Computed values

compound, space group, functional, volume [Å³ per atom]
CmS2Br2, "C2/m, #12", r2SCAN+rVV10, 34.3